{"formula": "WNi2Si2", "sg": "I4/mmm", "xc": "TM", "formation energy [eV atom⁻¹]": -0.32}